Within DFT (r2SCAN), the (021) surface plane of VFe₁₄Al (Cmmm) is found to have a surface energy σ of 2.54 J m-2.
Within r2SCAN+rVV10, the (11-3) surface plane of Ca₂InTaO₆ (P2₁/c) is found to have a surface energy σ of 1.59 J m-2.
The (100) surface plane of Ti₃Sn₂O₁₀ (Cmm2) was studied in DFT (r2SCAN), where its surface energy σ equals 0.85 J m-2.
Within DFT (r2SCAN), the (001) surface plane of Ca₂PdZn₂ (Immm) is found to have a surface energy σ of 0.63 J m-2.